Crystal & Symmetry & Case & Theory & Mean E$_B$(Cs 3d5/2) with the core hole included [eV] \\
\hline
Sc$_3$Cs$_2$O$_2$N$_2$ & P2$_1$/m, #11 & element: Cs & r2SCAN, with a core hole & 726.10 \\